InAs(110) (clean surface), etch step *In + *AsH2 + HF(g) → *In-F + AsH3(g) (HF turning AsH2 into AsH3; once the site has reacted with 2 HF), 1.57 nm² surface cell by r²SCAN+rVV10 (remark: the saddle covers only a later part of the step) -> In-F distance at the transition state (a bond that the reaction forms) 2.10 Å, As-H distance at the transition state (a bond that the reaction forms) 1.64 Å, fluorine–hydrogen separation in the transition state for the bond that breaks 1.31 angstrom, As···In distance in the TS, shorter of the two bonds that break 2.66 angstrom, As-In distance at the TS (longer of the two bonds cleaved) 4.60 angstrom, lower bound on the wavenumber of the unstable (imaginary) mode at the TS 243 cm⁻¹
hexagonal Al1 C1 Ti2 in P63/mmc, Sc diffusion by exchange with a vacancy, substituting for Al, as a complex with a vacant Al site by RPBE on r²SCAN geometries (remark: the same calculation in r2SCAN missed its lab check; a structure wasn't relaxed in its final electronic state; diffusion in real samples may be far faster) -> equilibrium-vacancy diffusion activation energy with μ_Al set to bulk Al 3.70 eV
SiO2 (amorphous, surface OH: 4.1 nm⁻²), band of the rock of CH3 bonded to N (mixed with the rock of CH3 bonded to C; the lower in wavenumber of 2 such; 3 modes per cell) at the reacting site before the step O-H* + (O)2Hf(NEtMe)2* → (O)3Hf(NEtMe)* + HNEtMe (earlier: Hf(NEtMe)4 binds at O-H and loses NEtMe as HNEtMe, then the grafted group loses NEtMe as HNEtMe to another O-H), cell area 1.5 nm² by rev-vdW-DF2 (remark: such values missed their lab check in r2SCAN+rVV10; one small patch, and a learned potential made the glass) -> ω_harm (intensity-weighted mean) 1078 cm⁻¹
an Al vacancy near the interface of SiO2 on the polar faces of Al0.25Ga0.75N, 1.4 Å into the Al0.25Ga0.75N from interface 2, the N face, (000-1), of Al0.25Ga0.75N against SiO2, at a site bonded to 4 N by HSE (remark: one site in one model; the defect moves or rebonds away from this site; this method missed its lab check) -> Fermi contact coupling of 14N at the atom carrying the most spin, charge state +1 57.7 MHz
vitreous Y2O3, one H2 molecule by r²SCAN on r²SCAN+rVV10 geometries (remark: not checked against measurements; a learned potential made the glass; for the intact gas, which may also react with the glass; in some cells counted from a lower form of the glass, or a lower path may be missing) -> median E_a for permeation (highest transition state on the easiest route through the glass vs. the free gas, n = 5 cells) 1.65 eV, median E_a for diffusion (highest transition state on the easiest route through the glass vs. the most stable site, n = 5 cells) 1.47 eV
H-covered Ge(111) with one adatom bound to each topmost Ge, etch step (*Ge)SiI3 → *GeI + SiI2(g) (SiI2 leaving), 1.25 nm² surface cell by r²SCAN+rVV10 (remark: this method missed its lab check on desorption) -> energy change on reaction to the separated products 1.75 eV, energy required to desorb the volatile reaction product 0.66 eV
Ni in place of one Ti atom 4.2 Å below the TiN(100) surface by r²SCAN+rVV10 on rescaled rev-vdW-DF2 geometries (remark: the same calculation in rev-vdW-DF2 missed its lab check on pure metals) -> substitution energy relative to bulk Ti and ferromagnetic bulk Ni 4.50 eV
hexagonal La2O3 in P-3m1, nearest-neighbor H_i–O_i pair, charge +1, at a 6-fold site of O, C1 symmetry, local vibrational mode: the highest of 4, mainly a stretch of O-H by r²SCAN -> deuterium isotopic shift Δν in the harmonic approximation (D substituted for the defect H) -953.6 cm⁻¹, H/D wavenumber ratio in the harmonic approximation on deuteration of the defect 1.372, ¹⁶O → ¹⁸O isotope shift of the harmonic frequency for an O atom 0.97 Å from the defect H atom -12.2 cm⁻¹
cleavage of the Si–O bond by aqueous HF2⁻ in the SiF3-OSiF3 cluster model of SiO2, 3 added explicit waters, c(etchant) = 1 mol/L, along the associative path by ωB97M-V/C-PCM//B3LYP-D4 (remark: this method missed its lab check; rough, as its top isn't a saddle) -> Δ‡G at 25 °C (greatest increase from the reactants or any preceding local minimum) 30.2 kJ/mol, log10 of the reaction rate per bond in 1/s from the Eyring equation at 25 °C with 1 M etchant 7.5
AlH(CH3)2 adsorbed on Al-terminated γ-TiAl(110) precovered with 10.2 CH3 per nm², surface cell area 1.37 nm² by RPBE//rev-vdW-DF2 (remark: the same calculation in rev-vdW-DF2 missed its lab check on clean surfaces; the surface itself rearranges; an adsorbed state may be short-lived; it may split as it lands; the layer has a lower arrangement that the search missed; may include a further rebuilding of the surface; it binds differently on the clean surface) -> adsorption energy penalty vs. the clean surface (positive = weaker binding) 0.97 eV
β-Si3N4 in P63/m, nearest-neighbor P_Si–P_Si pair, spin state with total moment 0 μB for defect charge +2 and 1 μB for defect charge +1 by DD-r²SCAN (remark: one charge is never the lowest (negative U); the pair isn't bound at some charges; other motions may carry the capture; the carrier moves to other atoms on the way, and a lower barrier may exist; such barriers missed their lab check, and real ones can be far lower) -> activation barrier for capture of an electron at charge +2, Marcus model 0.19 eV
amorphous multicomponent oxide with In, Ga and Zn cations in a mole ratio of 4:1:1, O atom (bonded to 2 In and 1 Ga; 2.97 Å from the defect) at an O vacancy (charge 0; the missing O was bonded to 3 In and 1 Zn; nearest metals In at 1.9 Å, In at 2.2 Å, Zn at 2.5 Å, In at 2.6 Å and Ga at 3.2 Å) by r²SCAN (remark: not checked against measurements; a learned potential made the glass; with the core hole its sign may differ) -> initial-state O 1s core-level shift (CLS) from the mean O binding energy in the defect-free film -0.53 eV, O 1s binding energy shift without final-state effects, relative to the same atom in the absence of the defect 0.03 eV